Calculated properties

| Crystal | Symmetry | System | Functional | Remark | Pressure coefficient of the (0/-1) transition level relative to the valence band maximum [meV/GPa] | Pressure coefficient of the energy separation from the (0/-1) level up to the CBM [meV/GPa] |
|---|---|---|---|---|---|---|
| rhombohedral LaAlO3 | R-3c, No. 167 | manganese substitutional on aluminum (Mn_Al), in its lowest form at each charge | DFT-HSE06 | rough, as the host's stress is far from linear; not checked against measurements | 47 | -56 |